| compound | symmetry | functional | remark | result |
|---|---|---|---|---|
| tetragonal TaRu5Al4 | P4/mmm, no. 123 | PET-OMat-S (machine-learned potential) | - | volume 14.1 Å³/atom |
| hexagonal YGaAlN3 | P6_3mc, no. 186 | r2SCAN | - | calculated smallest direct gap 2.680 eV |
| dehydroxylated pyrophyllite (Al2Si4O11) | P-1, no. 2 | HSE06+D3(BJ) | - | lowest optical phonon at the zone centre (negative if imaginary) 79.41 cm⁻¹ |
| cubic ScHfRuFe | F-43m, no. 216 | RPA@PBEsol | doubtful: it includes the strain energy of another functional's geometry | formation energy -0.42 eV/atom |